the gas-phase reaction between TaI₅ and atomic H yielding TaI₄ and HI by abstraction was studied in ωB97X-D3(BJ), where its entropy of reaction at 298 K and 1 bar equals 59.6 J/(mol K) and its ΔZPE of reaction equals 12.2 kJ mol⁻¹.

Within ωB97X-D3(BJ), the gas-phase oxidative addition Mo(CO)5 + SiH2Cl2 → MoH(SiHCl2)(CO)5 (remark: the bond is only partly broken in the product) is found to have an entropy of reaction at 298 K and 1 bar of -165.6 J/(mol K) and a ΔZPE of reaction of 3.9 kJ mol⁻¹.

Within ωB97X-D3(BJ), the homogeneous gas-phase protolytic reaction between Al(CH₃)₂Cl and N₂H₄ producing Al(NH₂NH)(CH₃)₂ and HCl is found to have an entropy of reaction at 298 K and 1 bar of -24.4 J/(mol K) and a ΔZPE of reaction of -12.3 kJ mol⁻¹.

the gas-phase reaction Al(CH3CH(CH3)O)(CH3)2 + SiH(OSiH3)3 → Al(Si(OSiH3)3)(CH3CH(CH3)O)(CH3) + CH4 (second reactant: a molecular model of a hydride; surface modeled: silica) was studied in ωB97X-D3(BJ), where its entropy of reaction at 298 K and 1 bar equals -63.5 J/(mol K) and its ΔZPE of reaction equals 4.0 kJ mol⁻¹.